DFT results

| Crystal | Space group | System | Theory | Remark | Energy of substitution [eV] |
|---|---|---|---|---|---|
| Sr3GeO5 | I4/mcm, #140 | silicon substitutional on germanium (SiGe), 1 in 4 | DFT-r2SCAN | - | -3.9 |
| B3Si | Imma, #74 | chromium substitutional on boron (CrB) (site 2 of 4), 1 in 24 | DFT-PBEsol | - | 4.1 |
| Fe5Ge3 | P63/mcm | Co substituting for Fe (8-fold site), 1 in 20 | DFT-r2SCAN | - | 0.0 |
| Sr3Ga2P4 | C2/c, #15 | germanium substitutional on gallium (GeGa), 1 in 8 | DFT-PBEsol | - | 1.2 |
| orthorhombic perovskite YGaO3 | - | germanium substitutional on gallium (GeGa), 1 in 8 | r2SCAN+rVV10 | - | 3.3 |
| TiMo7 | P4/mmm, #123 | vanadium substitutional on molybdenum (site 2 of 4), 1 in 28 | BEEF-vdW | - | -0.1 |
| chalcopyrite CdGeAs2 | - | bismuth substitutional on cadmium (BiCd), 1 in 8 | r2SCAN+SOC | doubtful: it includes the strain energy of another functional's geometry | 2.1 |
| gamma-Nb4N3 | - | rhenium substitutional on niobium (ReNb) (5-fold site), 1 in 20 | DFT-HSE06 | - | 2.9 |
| Sc5P4O | I4 | V substituting for Sc (13-fold site), 1 in 15 | SOGGA11 | doubtful: it includes the strain energy of another functional's geometry | 2.3 |
| alpha-Li2O | - | tin substitutional on lithium (SnLi), 1 in 16 | BEEF-vdW | doubtful: it includes the strain energy of another functional's geometry | 5.9 |
| zinc blende AlAs | F-43m, #216 | bismuth substitutional on arsenic (BiAs), 1 in 27 | MACE-MPA-0 (machine-learned potential) | - | 1.7 |
| ordered Mg0.5Zn0.5S | Pmn21, #31 | aluminum substitutional on zinc (AlZn), 1 in 16 | r2SCAN+rVV10 | - | 1.3 |
| ordered GaP0.375As0.5Sb0.125 | Pm, #6 | tin substitutional on arsenic (SnAs) (site 2 of 4), 1 in 8 | DFT-r2SCAN | - | 1.8 |
| ordered CdSe0.625Te0.375 | Pm, #6 | antimony substitutional on selenium (SbSe) (site 1 of 5), 1 in 10 | DFT (LDA) | doubtful: it includes the strain energy of another functional's geometry | 1.9 |
| Hg3SSe2 | Cm | In substituting for Hg (next to 1 S and 3 Se), 1 in 18 | DFT-HSE06 | - | -0.5 |
| SrIn6Ga2 | P4/mmm, #123 | lead substitutional on gallium (PbGa), 1 in 8 | PET-MAD-S 1.6 (machine-learned potential) | - | 0.4 |
| TiMo3Ga2C2 | P3m1, #156 | manganese substitutional on molybdenum (MnMo) (site 2 of 3), 1 in 12 | DFT-HSE06 | doubtful | 0.0 |
| Sc3CoIn3Ge2 | P31m, #157 | lead substitutional on germanium (PbGe), 1 in 6 | DFT (LDA) | doubtful: it includes the strain energy of another functional's geometry | 1.1 |
| MgCd5HgTe7 | P1 | As substituting for Te (site 5 of 7), 1 in 14 | r2SCAN+rVV10+SOC | doubtful: it includes the strain energy of another functional's geometry | 1.4 |
| Ta2AlC MAX phase | - | nickel substitutional on aluminum (NiAl), 1 in 8 | DFT-HSE06 | - | 1.3 |
| MgTi2C | R3m, #160 | nitrogen substitutional on carbon (NC), 1 in 7 | r2SCAN+D3(BJ) | - | -2.1 |
| Ca2Pt4ZnSi3 | P-4m2, #115 | silver substitutional on platinum (AgPt) (site 2 of 3), 1 in 16 | DFT-r2SCAN | - | 1.7 |
| Y2IrPd3Ga4 | P-4m2, #115 | platinum substitutional on iridium (PtIr), 1 in 4 | DFT-PBEsol | - | -0.6 |
| monoclinic Nb6C5 | - | lead substitutional on niobium (PbNb) (site 2 of 2), 1 in 18 | r2SCAN+SOC | doubtful: it includes the strain energy of another functional's geometry | 7.0 |
| ZrS3 | P21/m, #11 | tin substitutional on zirconium (SnZr), 1 in 8 | rVV10 | - | 4.7 |
| AlB2-type MgB2 | - | germanium substitutional on magnesium (GeMg), 1 in 8 | DFT-PBEsol | - | 1.8 |
| BaMgS2O8 | R-3 | Se substituting for S, 1 in 8 | DFT-r2SCAN | - | 3.6 |
| AgInSe2 | R-3m, #166 | arsenic substitutional on silver (AsAg), 1 in 13 | DFT-HSE06 | doubtful: it includes the strain energy of another functional's geometry | 0.8 |
| hexagonal CrSi2 | - | hafnium substitutional on chromium (HfCr), 1 in 9 | SevenNet-0 (machine-learned potential) | - | 0.0 |
| Cs3CdCl5 | I4/mcm, #140 | gallium substitutional on cadmium (GaCd), 1 in 4 | DFT-r2SCAN | - | 1.4 |
| Si2Se | - | Bi substituting for Se in a sheet, 1 in 16 | DFT-PBEsol | - | 1.3 |
| Zr2PdAu3 | P4mm, #99 | nickel substitutional on palladium (NiPd), 1 in 4 | r2SCAN+rVV10 | - | 0.9 |